AuGaGe in F-43m by r²SCAN → real part of the dielectric function at 633 nm -3.4, Im(ε) at 633 nm 35
AgMgBr3 in P-31m, no. 162 by r²SCAN+rVV10 → computed bandgap energy 3.26 eV
SrCu2In4 in Pnma, no. 62 by r²SCAN → E_f -0.25 eV per atom
MoS2Br12 in C2/m, no. 12 by r²SCAN+U+rVV10 → effective mass of electrons 33.00 mₑ
SnSO4 in Pnma, no. 62 by r²SCAN+rVV10 → first-neighbor distance r(S–O) 1.46 Å, first-neighbor distance r(Sn–O) 2.24 Å
CsRbRhF6 in P3m1, no. 156 by r²SCAN → average spin moment ms per Rh site including the moments it induces 1 μ_B
MgCoSi2O6 in C2/c, no. 15 by r²SCAN+U → electron density-of-states effective mass 24 mₑ, NC (300 K) 2.9e+21 cm^-3, CB1–CB2 separation within the CBM spin channel 0.00 eV, hole mass 14 mₑ, hole density-of-states effective mass 10 mₑ, valence-band effective DOS at 300 K 7.9e+20 cm^-3
SrCa15 in P4/mmm by r²SCAN → average net Bader charge per Sr atom 0.87 e, average net Bader charge per Ca atom -0.05 e
Cs4AtBr3 in Cmmm by HSE06 → computed minimum direct band gap 4.59 eV, computed band gap in the presence of spin-orbit coupling 3.86 eV, computed SOC-corrected minimum direct gap 3.86 eV
Li3Rh3GeO8 in R-3m by r²SCAN → energy separation between the two highest valence bands 0.05 eV
Fe5Al4 in I4/mmm, no. 139 by r²SCAN → incompressibility 137 GPa
RhAsS in Pca21 by HSE06 → computed minimum direct band gap 2.31 eV, computed band gap in the presence of spin-orbit coupling 1.84 eV; vs experiment: RhAsS (phase not stated): band gap 1.2 eV
HgGaCl4 in P-1 by r²SCAN+rVV10 → E_f -1.19 eV per atom
La6Ir3As in P2_1/m, no. 11 by r²SCAN → average atomic basin volume of lanthanum from Bader analysis 25.5 Å^3, average atomic basin volume of iridium from Bader analysis 35.2 Å^3, average atomic basin volume of arsenic from Bader analysis 36.6 Å^3
D019 YMg3 by r²SCAN → optical reflectivity R at 450 nm 55 %, optical reflectivity R at 550 nm 64 %, optical reflectivity R at 633 nm 67 %, optical reflectivity R at 650 nm 66 %
Y3Rh2 in R-3, no. 148 by r²SCAN → E_f -0.76 eV per atom